Computed values

r2SCAN ΔSCF on r2SCAN+rVV10 geometries run on pristine monoclinic HfO2(-111), surface Hf atom (bonded to 6 O, and to O of the adsorbate; 1.4 Å below the adsorbate-free surface's top heavy atom; one of 2 alike) beside reacted EtCOOH (split into C3H5O2 (on Hf) and H (on O)), surface concentration Γ = 0.76 nm⁻² (remark: its lab check passed, but had no case like this; other products may be lower; less sure for a transition metal in a compound) finished: core-level Hf 4f7/2 binding-energy shift (relative to the substrate's own line) = -0.01 eV, initial-state part of the Hf 4f7/2 shift (relative to the substrate's own line) = -0.10 eV, final-state (screening) part of the Hf 4f7/2 shift (relative to the substrate's own line) = 0.09 eV
harmonic transition-state theory on r2SCAN+rVV10//rev-vdW-DF2 run on reaction Ir(Cp)* + H* → Ir* + CpH* on Ir(100) (remark: the same calculation in rev-vdW-DF2 missed its lab check on barriers; only an estimate, as no saddle converged) finished: log10 of the forward rate constant in s⁻¹ (200 °C, per site at unit coverages) = -13.8, log10 of the forward rate constant in s⁻¹ (300 °C, per site at unit coverages) = -9.2, log10 of the forward rate constant in s⁻¹ (400 °C, per site at unit coverages) = -6.0, log10 of the backward rate constant in s⁻¹ (300 °C, per site at unit coverages) = -0.8
r2SCAN+rVV10//rev-vdW-DF2 run on HCOOH(ad) → CHOH(ad) + O(ad) on EtCp/Rh(211) (EtCp precoverage 1.7 × 10¹⁴ cm⁻²), simulation cell of 1.78 nm² in the surface plane (remark: not checked against measurements; the slab's lower magnetic state isn't used) finished: reaction energy (each species adsorbed separately) = -0.37 eV
r2SCAN+rVV10 on rev-vdW-DF2 geometries run on α-SiO2(0001) (quartz) bearing 9.7 geminal Si-OH groups per nm², ordered monolayer of the aminosilane C11H19NSi (O-H* + R-SiMe2(NMe2) → O-SiMe2R* + HNMe2, R = benzyl), coverage 2.44 molecules nm⁻², 2 per surface cell (remark: not checked against measurements) finished: reaction energy per molecule (from the uncoated surface and the gas, negative if favourable) = -0.97 eV
PBEsol on r2SCAN geometries run on ZrC (Fm-3m), Ge migration by the interstitial mechanism (remark: not checked against measurements) finished: migration barrier (in all three dimensions) = 3.30 eV, solution energy at the highest saddle (against bulk Ge) = 8.55 eV, energy of the true interstitial above the lowest form, where it takes a host atom's site = 1.53 eV, migration barrier as a true interstitial, never resting on a host atom's site = 1.77 eV
r2SCAN+rVV10//rev-vdW-DF2 run on the reaction AlH(Me-amd)* → Al(Me-amd)* + H* on Ni(111), Me-amd: N,N'-dimethylacetamidinate (remark: the same calculation in rev-vdW-DF2 missed its lab check; no saddle, as the path falls straight to the products) finished: energy of the proposed path's top above the adsorbed reactant = 0.23 eV
ωB97M-V//ωB97X-D3(BJ) run on gas-phase ion-pair formation e⁻ + LaCl2(OEt) → LaCl2⁺ + OEt⁻ + e⁻ (remark: not checked against measurements) finished: thermochemical threshold energy at 0 K = 9.33 eV
ωB97M-V//ωB97X-D3(BJ) run on gas-phase dissociation SeMe(OSiMe3)⁺ → Se(OSiMe3) + CH3⁺ (remark: not checked against measurements) finished: dissociation energy at 0 K = 4.58 eV
optB88-vdW//rev-vdW-DF2 run on reaction Ni(dmap)2* → Ni(CH3N(CH3)CH2C(CH3)O)(dmap)* + H* on Al-terminated NiAl(100), dmap: 1-dimethylamino-2-propoxide (remark: the same calculation in rev-vdW-DF2 missed its lab check; a bond is so stretched that an adsorbate may be little more than its pieces; the barrier may be too low, as DFT didn't follow the whole path) finished: activation barrier from the adsorbed reactant = 1.17 eV
HSE06 on r2SCAN geometries run on a-In-Zn-O (cation ratio In:Zn = 2:1), Zn atom (bonded to 3 O; 3.83 Å from the defect) at an O vacancy (charge 0; the missing O was bonded to 3 In; nearest metals In at 1.6 Å, In at 2.0 Å, In at 2.1 Å, Zn at 3.6 Å and Zn at 3.6 Å) (remark: such values missed their lab check; a learned potential made the glass) finished: quadrupole coupling C_Q of ⁶⁷Zn = 47.6 MHz
rev-vdW-DF2 run on surface reaction SiCl4(a) → SiCl3(a) + Cl(a) on the Si termination of NbSi2(10-12) in the presence of 13.7 preadsorbed Si atoms per nm², simulation cell of 1.53 nm² in the surface plane (remark: the layer has a lower arrangement that the search missed) finished: Cl-Si distance in the transition state (breaking bond) = 2.24 Å, magnitude of the transition state's imaginary frequency (rigid slab) = 37 cm-1, net Bader charge on the adsorbate in the transition state = -0.49 e, zero-point correction to the forward barrier = -0.03 eV
DFT-PBEsol run on Si(100)-(2×1) with coadsorbed NH2 and H (one pair per dimer, all NH2 along one edge of the dimer row), band of the scissor of NH2 bonded to Hf and Si (one mode per cell) at the reacting site after the step N-H* + Hf(NEtMe)4 → N-Hf(NEtMe)3* + HNEtMe, lateral cell size 1.2 nm² (remark: not checked against measurements; the product may have lower forms; rough, from few k-points) finished: infrared intensity (per cell, summed over both in-plane directions) = 52 km/mol
HSEsol run on rhombohedral LaAlO3 (R-3c, #167), magnesium at the aluminum position complexed with the hydrogen interstitial, energetically preferred configuration in each charge state (remark: rough, as the host's stress is far from linear; the supercell may bias an open shell's anisotropy; not checked against measurements) finished: lowest principal value of the elastic dipole (positive if it expands the crystal) (charge +1, Fermi level at the valence band top) = 6.3 eV, middle principal value of the elastic dipole (positive if it expands the crystal) (charge +1, Fermi level at the valence band top) = 14.5 eV, highest principal value of the elastic dipole (positive if it expands the crystal) (charge +1, Fermi level at the valence band top) = 20.1 eV
DD-r2SCAN run on CaF2 (Fm-3m, #225), calcium monovacancy, μ_tot(q = -1) = 1 μB, μ_tot(q = -2) = 0 μB (remark: one vibration describes it poorly; from an extrapolated curve; such barriers missed their lab check, and real ones can be far lower) finished: classical capture barrier from the configuration-coordinate curves (hole capture at charge -2) = 0.31 eV
RPBE on r2SCAN geometries run on Os (P6_3/mmc, #194), Sc impurity (remark: the same calculation in r2SCAN missed its lab check on differences between solutes) finished: equilibrium activation energy of diffusion by vacancies, from its most stable site = 5.61 eV
RPBE on rescaled r2SCAN geometries run on Mo (Im-3m, #229), pair of substitutional tungsten (replacing molybdenum) and interstitial hydrogen atoms, supercell with 108 lattice sites (remark: not checked against measurements) finished: binding energy (of the most stable configuration found, positive if they attract) = 0.003 eV
rev-vdW-DF2 run on SiH3/HfSi(210) (Si termination, lattice parameters b < c < a) finished: shortest bond from adsorbate Si to surface Si = 2.35 Å, shortest bond from adsorbate Si to surface Hf = 2.75 Å, shortest bond from adsorbate H to surface Hf = 2.08 Å, longest Si-H bond length within the adsorbate = 1.59 Å
DFT-r2SCAN run on extra O atom at an interstitial site near the amorphous SiO2/amorphous InGaZnO4 interface, in a-InGaZnO4 4.7 Å from interface 1, nearest neighbours 1 Ga + 1 In + 1 O when q = +2, 2 Ga + 2 In when q = -2 (remark: one site in one model; the glass itself may hold the carrier; the defect moves or rebonds away from this site; its depth differs with its charge; the same calculation in HSE06 missed its lab check) finished: transition level above valence band of amorphous InGaZnO4 (+2/0) = 0.10 eV
rev-vdW-DF2 run on bare Ag(111) surface, ordered monolayer of the phosphonic acid C11H23O3P (R-PO(OH)2 → RPO3H* + ½ H2, R = undec-10-enyl), coverage 4.63 molecules nm⁻², 1 per surface cell finished: number of gauche bonds in the tails = 0 per cell, mean number of bonds to the surface = 3 per molecule, mean bond length from the molecule's O to the surface's Ag = 2.40 Å
ωB97M-V//r2SCAN+rVV10 run on otherwise uncovered (11-20) surface of InN, reaction NH3(g) + CH3* → NH2* + CH4(g) (exchange with a surface group; the molecule's H atom bonds to the surface group's C atom, and the rest of the molecule stays on the surface) at a surface In atom, H adsorbed on a neighbouring N atom, 1.40 nm² slab cell (remark: not checked against measurements) finished: activation barrier (from the adsorbed state) = 1.93 eV, transition-state energy (relative to the separated reactants) = 0.32 eV, reverse barrier (from the adsorbed products) = 0.52 eV
r2SCAN + T-matrix and Boltzmann transport run on wurtzite ZnO (P63mc), interstitial Mg, charge +2, no free-carrier scattering, 1e20 defects/cm³, averaged over directions (remark: this method missed its lab check on dopants that give free carriers; the defect's scattering is probably a little low; rough, as an atom is too loosely held to be harmonic) finished: lattice thermal conductivity at 300 K (with only the defect's force-constant change, as if it had no mass) = 26.3 W/(m K)
rev-vdW-DF2 run on AlH(EtCp) adsorbed on Al-terminated Ni2Al3(10-11) finished: shortest bond from adsorbate Al to surface Al = 2.54 Å, shortest bond from adsorbate H to surface Al = 1.71 Å, longest C-C bond length within the adsorbate = 1.53 Å, longest Al-C bond length within the adsorbate = 2.35 Å, Al-H bond length within the adsorbate = 1.85 Å
harmonic transition-state theory on optB88-vdW//rev-vdW-DF2 run on the reaction cyclo[C(CH3)N(CH3)SiH2N(CH3)]* → SiH2N(C(CH3)(NCH3))(CH3)* on Ni/Si-terminated NiSi(010) (axes b < a < c) (remark: the same calculation in rev-vdW-DF2 missed its lab check on barriers) finished: log10 of the forward rate constant in s⁻¹ (200 °C) = 9.1, log10 of the forward rate constant in s⁻¹ (300 °C) = 9.8, log10 of the forward rate constant in s⁻¹ (400 °C) = 10.4, log10 of the backward rate constant in s⁻¹ (300 °C) = 8.7
DD-PBE0 on HSE06 geometries run on 3C-GaP, magnesium at the gallium position complexed with zinc at the gallium position, charge -1, spin 1/2, about Cs symmetry, nucleus: P with 3 Ga at 2.34 to 2.36 Å and 1 Zn at 2.40 Å, 3.68 Å from the atom with the most spin (remark: probably depends on the cell's size; the isotropic part lacks core polarization) finished: isotropic ³¹P hyperfine coupling a = 69.9 MHz, axial ³¹P hyperfine coupling b (A∥ = a + 2b) = 48.1 MHz
DD-r2SCAN run on hexagonal La2O3 (P-3m1), Si on La's site, net spin 0 μB at charge +1 and 1 μB at charge 0 (remark: one charge is never the lowest (negative U); depends on the cell's size; such values missed their lab check) finished: vertical photoionization energy (electron release from charge 0) = 1.92 eV
DD-r2SCAN + one-dimensional multiphonon theory with HSE06 coupling run on CuAu-I ordered InGaAs2 (P-4m2), Sb on Ga's site, net spin 0 μB at charge +2 and 1 μB at charge +1 (remark: other routes probably dominate; such values missed their lab check badly, and real capture can be far faster) finished: direct multiphonon capture cross-section at 300 K (hole capture at charge +1) = 2.7e-18 cm²
G0W0@ωB97X-D3(BJ)//ωB97X-D3(BJ) run on gaseous AsEt2, name: diethylarsenic (remark: not checked against measurements) finished: binding energy of occupied level 13 (counted from the highest, with levels of like energy grouped) = 17.2 eV, binding energy of occupied level 14 (counted from the highest, with levels of like energy grouped) = 17.9 eV, binding energy of occupied level 15 (counted from the highest, with levels of like energy grouped) = 20.0 eV, binding energy of occupied level 16 (counted from the highest, with levels of like energy grouped) = 21.1 eV, binding energy of occupied level 17 (counted from the highest, with levels of like energy grouped) = 24.2 eV, binding energy of occupied level 18 (counted from the highest, with levels of like energy grouped) = 24.5 eV
HSE06 on r2SCAN geometries run on amorphous In-Ga-Zn oxide (In:Ga:Zn = 2:3:1), O atom (bonded to 2 In and 1 Zn at 1.95 to 2.08 Å), defect-free, quenched sample 4 (remark: such values missed their lab check; a learned potential made the glass) finished: quadrupole coupling C_Q of ¹⁷O = 3.68 MHz
DFT-r2SCAN run on W-substituted Zn2SnO4 (P4122) (3.12% Zn-site substitution, [W] = 7.7×10²⁰ cm⁻³), neutral dopants in a periodic supercell, site with 6 O neighbours, lattice fixed at the undoped host's r2SCAN values, site symmetry 2 (remark: not checked against measurements) finished: change from spin-orbit coupling in the Fermi level's depth in the band (undoped host with as many electrons in rigid bands) = 0.000 eV
rev-vdW-DF2 run on single Sc-for-Ta substitution 1.2 Å under the terminating Si plane of TaSi2(10-12) (remark: this method missed its lab check on pure metals) finished: substitution energy (Sc taken from solid Sc, Ta returned to solid Ta) = -0.53 eV, segregation energy (from the like site 4.2 Å deep, negative if this site is favored) = -0.85 eV
r2SCAN+rVV10 run on a Ga dangling bond (backed by three N) near the interface of SiO2 on the polar faces of Al0.25Ga0.75N, 0.6 Å into the Al0.25Ga0.75N from interface 1, the metal face, (0001), of Al0.25Ga0.75N against SiO2, total charge 0, reaction: among the atoms of Ga• + NH3, a step that breaks N-H and forms Ga-H (remark: one path at one site in one model; not checked against measurements) finished: reaction energy (final less initial state) = 1.27 eV
RPBE ΔSCF on r2SCAN+rVV10 geometries run on clean Cu(100) surface, surface Cu atom (bonded to 8 Cu, and to N of the adsorbate; 0.2 Å above the adsorbate-free surface's top heavy atom; one of 3 alike) beside the adsorbed product of the step Ti(NMe2)4 → Ti(NMe2)3* + NMe2*, surface concentration Γ = 0.99 nm⁻² (remark: its lab check passed, but had no case like this; the product may have lower forms) finished: core-level Cu 2p3/2 binding energy (from the Fermi level, calibrated to one measured line) = 932.39 eV, core-level Cu 2p3/2 binding-energy shift (relative to the substrate's own line) = -0.42 eV